Simulation summary

LaLuCo2Si2 [Imma], -1.2% uniaxial strain along [100] by DFT-PBEsol => lowest optical phonon at the zone centre (negative if imaginary) 88.78 cm⁻¹